Calculated properties

ErTaO4 (P2/c), at 600 K / r2SCAN meta-GGA / cutoff frequency for 50% of the phonon heat transport in 100 nm grains 83 cm-1 / cutoff frequency for 90% of the phonon heat transport in 100 nm grains 466 cm-1
Nb2FeNiSn2 (I-42d), at 300 K / r2SCAN meta-GGA / cutoff frequency for 50% of the phonon heat transport in 100 nm grains 103 cm-1 / cutoff frequency for 90% of the phonon heat transport in 100 nm grains 188 cm-1
mullite-type Al$_{2}$Ga$_{2}$Bi$_{2}$O$_{9}$, absolute temperature 300 K / r2SCAN meta-GGA / cutoff frequency for 50% of the phonon heat transport in 100 nm grains 69 cm-1 / cutoff frequency for 90% of the phonon heat transport in 100 nm grains 272 cm-1
TiBaTeO$_{6}$ (P312, no. 149), absolute temperature 600 K / r2SCAN meta-GGA / cutoff frequency for 50% of the phonon heat transport in 100 nm grains 65 cm-1 / cutoff frequency for 90% of the phonon heat transport in 100 nm grains 247 cm-1
Ca$_{6}$N$_{2}$Te$_{3}$ (R$\bar{3}$c, no. 167), absolute temperature 600 K / r²SCAN+rVV10 / cutoff frequency for 50% of the phonon heat transport in 100 nm grains 55 cm-1 / cutoff frequency for 90% of the phonon heat transport in 100 nm grains 202 cm-1
Li3TaO4 (C2/m), at 300 K / r2SCAN meta-GGA / cutoff frequency for 50% of the phonon heat transport in 100 nm grains 106 cm-1 / cutoff frequency for 90% of the phonon heat transport in 100 nm grains 289 cm-1
Mn$_{4}$Y$_{3}$CaO$_{12}$ (Pm, no. 6), absolute temperature 600 K / r²SCAN+U / cutoff frequency for 50% of the phonon heat transport in 100 nm grains 85 cm-1 / cutoff frequency for 90% of the phonon heat transport in 100 nm grains 362 cm-1
RhYCa$_{3}$O$_{6}$ (R$\bar{3}$c, no. 167), absolute temperature 600 K / r2SCAN meta-GGA / cutoff frequency for 50% of the phonon heat transport in 100 nm grains 89 cm-1 / cutoff frequency for 90% of the phonon heat transport in 100 nm grains 305 cm-1
BeZnSe$_{2}$ (Pmn2$_{1}$, no. 31), absolute temperature 600 K / r2SCAN meta-GGA / cutoff frequency for 50% of the phonon heat transport in 100 nm grains 74 cm-1 / cutoff frequency for 90% of the phonon heat transport in 100 nm grains 154 cm-1
BaTiOF₄ (Pbcm), temperature: 300 K / r2SCAN meta-GGA / cutoff frequency for 50% of the phonon heat transport in 100 nm grains 66 cm-1 / cutoff frequency for 90% of the phonon heat transport in 100 nm grains 586 cm-1
orthorhombic CdCu$_{2}$GeSe$_{4}$, absolute temperature 300 K / r2SCAN meta-GGA / cutoff frequency for 50% of the phonon heat transport in 100 nm grains 35 cm-1 / cutoff frequency for 90% of the phonon heat transport in 100 nm grains 94 cm-1
CrOCl (Pmmn, no. 59), absolute temperature 600 K / r²SCAN+U+rVV10 / cutoff frequency for 50% of the phonon heat transport in 100 nm grains 144 cm-1 / cutoff frequency for 90% of the phonon heat transport in 100 nm grains 378 cm-1
Ca$_{2}$GeO$_{4}$ (Fddd, no. 70), absolute temperature 300 K / r2SCAN meta-GGA / cutoff frequency for 50% of the phonon heat transport in 100 nm grains 92 cm-1 / cutoff frequency for 90% of the phonon heat transport in 100 nm grains 234 cm-1
CaSc2O4 (Pnma), at 300 K / r2SCAN meta-GGA / cutoff frequency for 50% of the phonon heat transport in 100 nm grains 131 cm-1 / cutoff frequency for 90% of the phonon heat transport in 100 nm grains 299 cm-1
YBa$_{2}$Se$_{3}$ (C2/m, no. 12), absolute temperature 300 K / r²SCAN+rVV10 / cutoff frequency for 50% of the phonon heat transport in 100 nm grains 56 cm-1 / cutoff frequency for 90% of the phonon heat transport in 100 nm grains 98 cm-1
HfAuGa (F-43m), at 600 K / r2SCAN meta-GGA / cutoff frequency for 50% of the phonon heat transport in 100 nm grains 64 cm-1 / cutoff frequency for 90% of the phonon heat transport in 100 nm grains 136 cm-1
VScO$_{4}$ (Cmcm, no. 63), absolute temperature 300 K / r2SCAN meta-GGA / cutoff frequency for 50% of the phonon heat transport in 100 nm grains 107 cm-1 / cutoff frequency for 90% of the phonon heat transport in 100 nm grains 304 cm-1
LaBiSe3 (P21/m), at 600 K / r²SCAN+rVV10 / cutoff frequency for 50% of the phonon heat transport in 100 nm grains 38 cm-1 / cutoff frequency for 90% of the phonon heat transport in 100 nm grains 122 cm-1
ZnBeS2 (I-42d), at 300 K / r2SCAN meta-GGA / cutoff frequency for 50% of the phonon heat transport in 100 nm grains 80 cm-1 / cutoff frequency for 90% of the phonon heat transport in 100 nm grains 227 cm-1
Al4(P2S6)3 (C2), at 300 K / r²SCAN+rVV10 / cutoff frequency for 50% of the phonon heat transport in 100 nm grains 59 cm-1 / cutoff frequency for 90% of the phonon heat transport in 100 nm grains 96 cm-1
Ba$_{3}$SbBO$_{3}$ (P6$_{3}$/mmc, no. 194), absolute temperature 600 K / r²SCAN+rVV10 / cutoff frequency for 50% of the phonon heat transport in 100 nm grains 48 cm-1 / cutoff frequency for 90% of the phonon heat transport in 100 nm grains 132 cm-1
NdOCl (P4/nmm), at 300 K / r2SCAN meta-GGA / cutoff frequency for 50% of the phonon heat transport in 100 nm grains 101 cm-1 / cutoff frequency for 90% of the phonon heat transport in 100 nm grains 410 cm-1
BaPd(PO4)2 (R-3), at 300 K / r2SCAN meta-GGA / cutoff frequency for 50% of the phonon heat transport in 100 nm grains 77 cm-1 / cutoff frequency for 90% of the phonon heat transport in 100 nm grains 261 cm-1
MgS (R3m, no. 160), absolute temperature 600 K / r2SCAN meta-GGA / cutoff frequency for 50% of the phonon heat transport in 100 nm grains 113 cm-1 / cutoff frequency for 90% of the phonon heat transport in 100 nm grains 209 cm-1
YAlTe2 (Pm), at 300 K / r²SCAN+rVV10 / cutoff frequency for 50% of the phonon heat transport in 100 nm grains 67 cm-1 / cutoff frequency for 90% of the phonon heat transport in 100 nm grains 121 cm-1
Bi$_{2}$YO$_{4}$Cl (P4/mmm, no. 123), absolute temperature 300 K / r2SCAN meta-GGA / cutoff frequency for 50% of the phonon heat transport in 100 nm grains 76 cm-1 / cutoff frequency for 90% of the phonon heat transport in 100 nm grains 327 cm-1
Ba2NiWO6 (Fm-3m), at 600 K / r²SCAN+U / cutoff frequency for 50% of the phonon heat transport in 100 nm grains 81 cm-1 / cutoff frequency for 90% of the phonon heat transport in 100 nm grains 397 cm-1
K$_{4}$GeO$_{4}$ (P$\bar{1}$, no. 2), absolute temperature 300 K / r2SCAN meta-GGA / cutoff frequency for 50% of the phonon heat transport in 100 nm grains 49 cm-1 / cutoff frequency for 90% of the phonon heat transport in 100 nm grains 183 cm-1
Zn$_{2}$Ba$_{3}$P$_{4}$ (C2/m, no. 12), absolute temperature 600 K / r²SCAN+rVV10 / cutoff frequency for 50% of the phonon heat transport in 100 nm grains 47 cm-1 / cutoff frequency for 90% of the phonon heat transport in 100 nm grains 117 cm-1
GeSi$_{2}$S$_{6}$ (C2/c, no. 15), absolute temperature 600 K / r2SCAN meta-GGA / cutoff frequency for 50% of the phonon heat transport in 100 nm grains 49 cm-1 / cutoff frequency for 90% of the phonon heat transport in 100 nm grains 165 cm-1
MnHfSnO6 (P42nm), at 600 K / r²SCAN+U / cutoff frequency for 50% of the phonon heat transport in 100 nm grains 91 cm-1 / cutoff frequency for 90% of the phonon heat transport in 100 nm grains 257 cm-1
gamma-V$_{2}$Cu$_{2}$O$_{7}$, absolute temperature 600 K / r2SCAN meta-GGA / cutoff frequency for 50% of the phonon heat transport in 100 nm grains 57 cm-1 / cutoff frequency for 90% of the phonon heat transport in 100 nm grains 331 cm-1